## cubic ordered Cs₀.₅K₀.₅F (space group No. 227)
HSE06 hybrid DFT results
computed smallest direct gap: 7.47 eV

## rhombohedral HfSeS (space group No. 166)
r2SCAN meta-GGA results
static ε_r: 27
observed: HfSeS (CdI2 type, P-3m1): static permittivity 37 (in the basal plane, 298 K, from oscillator fit to reflectance, infrared reflectance)

## monoclinic CsB₂F₇ (space group No. 11)
r2SCAN0 results
heat of formation: -3.3 eV per atom

## orthorhombic AcB₂Cl (space group No. 71)
r2SCAN+rVV10 results
shear modulus μ: 48.6 GPa
Young's modulus: 123 GPa

## trigonal LiYCdAs₂ (space group No. 156)
HSE06 hybrid DFT results
computed smallest direct gap: 1.54 eV

## trigonal Nb₄Tl₂C₃ (space group No. 164)
r2SCAN meta-GGA results
theoretical density: 10.02 g/cm^3
atomisation energy per atom: 6.28 eV per atom
electronic DOS g(E_F): 0.351 per eV per atom

## orthorhombic CuMnRhO₄ (space group No. 74)
r2SCAN meta-GGA results
computed E_gap: 0.2 eV

## orthorhombic OsS₂ (space group No. 58)
DFT (PBE) results
heat of formation: -0.3 eV per atom
observed: OsS2 (Pa-3): formation enthalpy -35.3 kcal/mol (298 K)

## orthorhombic CsNaVSe₃ (space group No. 63)
r2SCAN+rVV10 results
remark: the magnetic order is undecided
total magnetic moment per atom: 0.2 μ_B/atom

## cubic Sr₂ScRuO₆ (space group No. 225)
r2SCAN meta-GGA results
V/N: 13 Å^3/atom

## triclinic Ca₂MnSbO₆ (space group No. 2)
r2SCAN meta-GGA results
theoretical density: 5.01 g/cm^3
formation energy ΔE_cp relative to the most competing phases: 3 meV atom⁻¹
atomisation energy per atom: 5.19 eV per atom

## trigonal SrZn₂P₂ (space group No. 164)
r2SCAN meta-GGA results
V/N: 20 Å^3/atom

## orthorhombic KNb₃O₆ (space group No. 71)
r2SCAN meta-GGA results
theoretical density: 5.49 g/cm^3
atomisation energy per atom: 6.39 eV per atom
electronic DOS g(E_F): 0.193 per eV per atom

## triclinic Ta₃Te₂Cl₅ (space group No. 2)
r2SCAN+rVV10 results
V/N: 24 Å^3/atom

## La2CuAuGa4 (space group Amm2)
r2SCAN meta-GGA results
total magnetic moment per atom: 0.0 μ_B/atom

## trigonal HfAuAl (space group No. 156)
r2SCAN meta-GGA results
theoretical density: 11.49 g/cm^3
atomisation energy per atom: 5.03 eV per atom
electronic DOS g(E_F): 0.26 per eV per atom